(10-10)-oriented AlN whose outermost Al atoms each carry one NH2 and whose outermost N atoms each carry one H, N atom (in C4H13N2Si; bonded to 2 C and Si; accepting an H bond from N; one of 2 alike) of the adsorbed product of the step N-H* + SiH(NMe2)3 → N-SiH(NMe2)2* + HNMe2, adsorbed at a surface density of 1.08 × 10¹⁴ per cm² by r²SCAN+rVV10 (remark: the product may have lower forms) → r(N-C) 1.45 Å, r(N-Si) 1.73 Å, H···acceptor distance of the hydrogen bond accepted from N 2.37 Å, z − z(top heavy atom of the adsorbate-free surface) 2.5 Å